Computed values

RbSrRhF6 (P312) by HISS (remark: doubtful) => directional harmonic mean hole mass ⟨1/mh*⟩⁻¹ 8.752 m₀
RbAgSe (P63/mmc) by DFT (r2SCAN) => directional harmonic mean hole mass ⟨1/mh*⟩⁻¹ 0.167 m₀
La2InS4Cl (C2/m) by DFT (PBEsol) => directional harmonic mean hole mass ⟨1/mh*⟩⁻¹ 0.480 m₀, G_Hill 33.13 GPa, Hill-averaged Young's modulus 85.85 GPa, highest Gamma-point phonon wavenumber of the calculated cell 283.4 cm^-1, isotropic Poisson ratio (VRH) 0.296, polycrystalline longitudinal elastic wave velocity vl 4.739 km s⁻¹
MgCd3S2Se2 (Pm) by r²SCAN+rVV10 => directional harmonic mean hole mass ⟨1/mh*⟩⁻¹ 0.398 m₀
Sr2GaNbO6 (I4/m) by MS1 (remark: doubtful) => directional harmonic mean hole mass ⟨1/mh*⟩⁻¹ 1.452 m₀
Ba2HfZrN4 (I-4) by DFT (PBEsol) => directional harmonic mean hole mass ⟨1/mh*⟩⁻¹ 0.838 m₀, G_Hill 29.16 GPa, Hill-averaged Young's modulus 78.74 GPa, highest Gamma-point phonon wavenumber of the calculated cell 795.0 cm^-1, BaZrN2–BaHfN2 mixing energy (I-42d endmembers as reference) 0.584 meV atom⁻¹, isotropic Poisson ratio (VRH) 0.350
Be2Hg2Se3S (Pm) by optPBE-vdW => directional harmonic mean hole mass ⟨1/mh*⟩⁻¹ 0.241 m₀, G_Hill 24.70 GPa, Hill-averaged Young's modulus 64.74 GPa, highest Gamma-point phonon wavenumber of the calculated cell 529.2 cm^-1, isotropic Poisson ratio (VRH) 0.310, polycrystalline longitudinal elastic wave velocity vl 3.773 km s⁻¹
KLaSi2O6 (Fm-3m) by DFT (PBEsol) (remark: doubtful) => directional harmonic mean hole mass ⟨1/mh*⟩⁻¹ 0.968 m₀
Ag2ZrCl6 (R-3) by DFT-LDA (remark: doubtful) => directional harmonic mean hole mass ⟨1/mh*⟩⁻¹ 1.755 m₀
AgScS2 (I-42d) by TASK (remark: doubtful) => directional harmonic mean hole mass ⟨1/mh*⟩⁻¹ 1.572 m₀
Na2AuH5 (I4mm) by TASK => directional harmonic mean hole mass ⟨1/mh*⟩⁻¹ 0.771 m₀
LiTl2AlCl6 (Fm-3m) by DFT-LDA => directional harmonic mean hole mass ⟨1/mh*⟩⁻¹ 0.839 m₀
Sc5CuS8 (F-43m) by DFT (PBEsol) => directional harmonic mean hole mass ⟨1/mh*⟩⁻¹ 0.961 m₀, G_Hill 24.34 GPa, Hill-averaged Young's modulus 66.45 GPa, C11 104.7 GPa, C12 70.91 GPa
MgCd5Se4Te2 (P31m) by optB88-vdW => directional harmonic mean hole mass ⟨1/mh*⟩⁻¹ 0.235 m₀
MgPb3O4 (P-43m) by PBEsol+D3 => directional harmonic mean hole mass ⟨1/mh*⟩⁻¹ 1.012 m₀
MgPbSSe (C2/m) by HISS => directional harmonic mean hole mass ⟨1/mh*⟩⁻¹ 0.517 m₀, G_Hill 29.44 GPa, Hill-averaged Young's modulus 76.33 GPa, isotropic Poisson ratio (VRH) 0.297, polycrystalline longitudinal elastic wave velocity vl 4.076 km s⁻¹, transverse acoustic velocity vT in polycrystalline form 2.192 km s⁻¹